DFT results

metathesis reaction MoCl$_5$(g) + SiH$_3$N(CH$_3$)$_2$(g) → Mo(N(CH$_3$)$_2$)Cl$_4$(g) + SiH$_3$Cl(g) by ωB97X-D3(BJ) => activation entropy at 298 K and 1 bar relative to the separated reactants on the doublet surface -218.5 J/(mol K), zero-point energy correction to the activation enthalpy from separated reactants (doublet pathway) 10.6 kJ/mol
the reaction Al(C2H5)3I* + TiI3* → Al(C2H5)2I* + Ti(C2H5)I3* on Al-terminated γ-TiAl(110) by harmonic transition-state theory on RPBE//rev-vdW-DF2 (remark: may include the slab's own magnetism; the program warned about an electronic state; only an estimate, as no saddle converged) => log10 of the forward rate coefficient in s⁻¹ per surface site at 200 °C, for unit coverages of the reactants 3.7, log10 of the forward rate coefficient in s⁻¹ per surface site at 300 °C, for unit coverages of the reactants 4.9, log10 of the forward rate coefficient in s⁻¹ per surface site at 400 °C, for unit coverages of the reactants 5.8, log10 of the reverse rate constant in s⁻¹ at 300 °C, per site at unit coverages 6.3
(101)-oriented α-cristobalite SiO$_2$ with a single-silanol surface concentration of 4.9 × 10¹⁴ cm⁻², C atom (in C2H5S; bonded to 2 H, C and S) of the adsorbed product of the step OH* + EtSH → SEt* + H2O, surface coverage 0.61 nm⁻² by PBEsol ΔSCF on r²SCAN+rVV10 geometries (remark: not checked against measurements; the product may have lower forms) => core-level C 1s binding-energy shift (relative to C bonded to 2 H, C and S in gaseous EtSH) -0.35 eV
bare Mo(110) versus AlN(0001), with NH2 on three in four of the top Al atoms and NH3 on the rest, initial uptake of MoCl5 after the inhibitor butanal (100 Pa; a layer with a one-molecule gap in each cell wherever it stays), precursor at 10 Pa by transition-state theory on optB88-vdW//r²SCAN+rVV10 (no better than guessing on published processes) (remark: r2SCAN+rVV10 missed its lab check on sticking probabilities; first steps on ideal surfaces, not a film's selectivity; the limits are for a further step that takes 1 s or no time; this approach missed its lab check on selectivity; uptake on AlN is rough; uptake on Mo(110) is rough) => minimum log10 ratio of the uptake rate on Mo(110) to that on AlN at 250 °C 0.0, minimum log10 ratio of the uptake rate on Mo(110) to that on AlN at 400 °C -0.7, minimum log10 ratio of the uptake rate on Mo(110) to that on AlN at 550 °C -1.8, upper limit of log10(R_Mo(110)/R_AlN) for uptake at 250 °C 2.9, upper limit of log10(R_Mo(110)/R_AlN) for uptake at 400 °C 3.4, upper limit of log10(R_Mo(110)/R_AlN) for uptake at 550 °C 3.6
CH$_3$C(ads) on CoSi(100), mixed Co–Si termination, simulation cell of 1.17 nm² in the surface plane by RPBE//rev-vdW-DF2 (remark: not checked against measurements; the surface itself rearranges) => average formation energy per adsorbed species at 8.5 per square nanometre, relative to CH$_4$ and H$_2$ in the gas phase 3.29 eV, average formation energy per adsorbed species at 10.2 per square nanometre, relative to CH$_4$ and H$_2$ in the gas phase 3.56 eV
SiF$_3$* dissociation to SiF$_2$* + F* at the (110) surface of molybdenum by optB88-vdW//rev-vdW-DF2 (remark: the same calculation in rev-vdW-DF2 missed its lab check) => E$_a$ from the adsorbed reactant 0.57 eV
amorphous Ga$_2$O$_3$, O atom (bonded to 3 Ga; to 4 Ga without the defect; 3.44 Å from the defect) at an O vacancy (charge 0; the missing O was bonded to 3 Ga; nearest metals Ga at 1.5 Å, Ga at 1.6 Å, Ga at 2.2 Å, Ga at 3.4 Å and Ga at 3.5 Å) by HSE06 on r²SCAN geometries (remark: such values missed their lab check; a learned potential made the glass; the sign means little, as η is near 1) => ¹⁷O quadrupole coupling C_Q (eQV_zz/h) 4.21 MHz
underdense amorphous InGaZnO$_4$ of density 5.53 g/cm³, O atom (bonded to 1 In, 2 Ga and 1 Zn at 1.89 to 2.21 Å), pristine, quenched model 1 by HSE06 on r²SCAN geometries (remark: such values missed their lab check; a learned potential made the glass) => ¹⁷O quadrupole coupling C_Q (eQV_zz/h) 2.29 MHz
V$_2$N [P$\bar{3}$1m, trigonal], H at a vacancy trap on the N sublattice, lowest in energy of the symmetry-distinct N sites, H–V coordination number 6 by DFT-r2SCAN => energy quantum of the softest of the three localised hydrogen vibrations with the host held fixed 117 meV, H LVM energy (middle of 3 modes, fixed host) 124 meV, highest H vibrational frequency ħω in the rigid-lattice approximation 124 meV
a free-standing (101) film of 6 cation layers cut from polar orthorhombic (Pmn21) HfO2, indexed on a 3.4 × 5.1 × 3.8 Å cell, bare, faces named by its polarization as cut by HSE06 on r²SCAN+rVV10 geometries (remark: not checked against measurements; the film left that phase as it relaxed, and what it became depends on the search; the k-mesh can miss a band edge) => ionization energy at the positive polar face 8.16 eV, IP (P⁻ surface) 8.16 eV, electron affinity of the positive polar surface 2.91 eV, electron affinity E$_{vac}$ − E$_C$ on the side with negative bound polarization charge 2.91 eV, calculated energy band gap (counting any surface states) 5.25 eV
initially bare Si0.5Ge0.5(100), with buckled dimers (p(2×2)), after adsorbing 4.9 F per nm², removal of one surface atom as SiF4(g), lateral cell area of 1.23 nm² by HSE06//r²SCAN+rVV10 (remark: not checked against measurements; a rebuilt layer, which a real surface needn't reach; an upper bound; one random arrangement of the alloy) => E$_{rem}$, lowest value among the sites found, any ligands sourced from the surface 1.74 eV
V_O near the a-Al$_2$O$_3$/a-InGaZn$_4$O$_7$ interface, 1.4 Å into the amorphous InGaZn4O7 from interface 2, total charge 0, reaction: the O vacancy + H2 → 2 H on its cations by r²SCAN+rVV10 + transition-state theory with a kT/h prefactor (remark: one path at one site in one model; not checked against measurements) => log10 k_−1 (k_−1 in s⁻¹, reverse step, ZPE-corrected) at 125 °C -1.9, log10 k_−1 (k_−1 in s⁻¹, reverse step, ZPE-corrected) at 400 °C 4.4